Simulation summary

an IrGa/CdTe (001) stack was studied in r²SCAN, where its interface energy per unit area equals 0.60 J/m^2.

a TiNi/Ge (100) stack was studied in r²SCAN, where its interface energy per unit area equals 0.37 J/m^2.